First-principles data

Formula, System, Theory, Remark, Result
oxygen vacancy near the a-HfO2/a-InGaZn4O7 interface, "6.7 Å from interface 1 in a-InGaZn4O7, coordinated by 2 Ga and 1 Zn", HISS, one site in one model; a metastable level in HSE06; the same calculation in HSE06 missed its lab check, (+1/0) charge transition level above the a-InGaZn4O7 VBM 2.35 eV
V_O + 2 H near the a-Al2O3/a-InGaZn4O7 interface, "in the amorphous InGaZn4O7, 1.0 Å away from interface 1", HSE06 hybrid DFT, one site in one model; one charge is only metastable; this method missed its lab check, (+2/+1) charge transition level above the a-InGaZn4O7 VBM 5.05 eV